Simulation summary

Crystal & Space group & System & measured & Method & Bulk modulus [GPa] \\
\hline
cubic CSiO$_{4}$ & F-43m & - & - & DFT (PBEsol) & 184 \\
monoclinic NaH$_{2}$PO$_{3}$Te & Cm & - & - & DFT (PBEsol) & 22 \\
LaCu4Al8 & I4/mmm & - & - & PET-MAD-S 1.6 (machine-learned potential) & 86 \\
rhombohedral Cd$_{3}$BeS$_{3}$Se & R3m & - & - & DFT (PBEsol) & 66 \\
In4P3As & Cm & - & - & SevenNet-0 (machine-learned potential) & 54 \\
rhombohedral GaP & R-3m & - & GaP (zincblende, F-43m): bulk modulus = 88.7 GPa & GFN1-xTB (tight binding) & 60 \\
monoclinic Ba$_{3}$Ti$_{2}$SnO$_{9}$ & Cm & - & - & MACE-MPA-0 (machine-learned potential) & 108 \\
orthorhombic MoWO$_{5}$ & Cmcm & - & - & PET-OMAD-S (machine-learned potential) & 147 \\
rhombohedral Sn$_{4}$Si & R-3m & - & - & GFN1-xTB (tight binding) & 58 \\
trigonal TiS$_{2}$ & P-3m1 & fixed SnS$_{2}$ cell & unstrained TiS2 (P-3m1): bulk modulus = 45.9 GPa & optB88-vdW & 13 \\
MnP-type NiGe & - & - & - & DFT (PBEsol) & 156 \\
trigonal YSc$_{2}$N$_{3}$ & P-3m1 & - & - & DFT (LDA) & 208 \\
tetragonal LiInF$_{2}$ & P4/mmm & - & - & SevenNet-0 (machine-learned potential) & 32 \\
rhombohedral LiAlS$_{2}$ & R-3m & - & - & DFT (LDA) & 71 \\
tetragonal NbTaC$_{2}$ & P4/mmm & - & - & DFT (PBEsol) & 334 \\
hexagonal CaCu$_{5}$ & P6/mmm & - & - & DFT (PBE) & 91 \\